ωB97M-V/SMD//B3LYP-D4 run on Ge–O scission in GeH3-OH by HF2⁻(aq), 3 additional explicit H₂O, etchant at 1 mol L⁻¹, associative reaction path (remark: this method missed its lab check; the change with temperature is unreliable; rough, as its top isn't a saddle) finished: maximum Gibbs energy rise from the reactants or any minimum to a later transition state at 80 °C = 63.6 kJ mol⁻¹, log10 of the pseudo-first-order Eyring rate constant per bond in s⁻¹ at 80 °C and 1 mol/L etchant = 3.5
LAK on r²SCAN geometries run on low-density a-InGaZnO4 model with ρ = 5.53 g·cm⁻³, O atom (bonded to 1 In and 2 Ga; 2.69 Å from the defect) at an O vacancy holding two H (charge 0; as two H on metals; the missing O was bonded to 2 In, 1 Ga and 1 Zn; nearest metals Ga at 1.7 Å, Zn at 2.1 Å, In at 2.5 Å, In at 2.8 Å and Ga at 2.9 Å) (remark: such values missed their lab check; a learned potential made the glass) finished: ¹⁷O quadrupole coupling C_Q (eQV_zz/h) = 5.80 MHz
LC-ωPBE-D3(BJ)/SMD//B3LYP-D4 run on the aqueous cleavage of the Si-O bond of SiF2-O in the ring SiF2O(SiH2O)4 (a cluster model of SiO2) by HF with H3O⁺, 3 further explicit waters, etchant at 1 mol/L, its parts already together, associative path (remark: this method missed its lab check; in ωB97M-V/SMD it lies below a neighboring minimum, so is no barrier from that side) finished: G_rel of the 2nd TS (H transfer, 25 °C, reference: reactants at infinite separation) = 41.6 kJ mol⁻¹, G(TS3, Si-O breaking) − ΣG(isolated reactants) at 25 °C = 50.7 kJ mol⁻¹
r²SCAN+rVV10 run on TiN(111), with a full layer of O in the places of the next N, after adsorbing 9.7 F per nm², removal of one surface atom as TiF(g), 0.93 nm^2 surface supercell (remark: not checked against measurements; a rebuilt layer, which a real surface needn't reach; an upper bound) finished: removal energy at the easiest site found, with any ligands taken from the surface = 7.91 eV